Compound & Space group & Case & Functional & Remark & Isotropic ⁷³Ge hyperfine constant [MHz] & ⁷³Ge axial hyperfine parameter b (defined by A∥ = a + 2b) [MHz] \\
\hline
wurtzite aluminium nitride & No. 186 & germanium–titanium defect pair ($\mathrm{Ge_{Al}}$–$\mathrm{Ti_{Al}}$), charge -1, spin 1/2, about Cs symmetry, nucleus: Ge with 3 N at 1.96 to 1.98 Å and 1 Ti at 2.62 Å, part of the defect, 2.62 Å from the atom with the most spin & DD-PBE0 on HSE06 geometries & the isotropic part lacks core polarization & 49.8 & 1.14 \\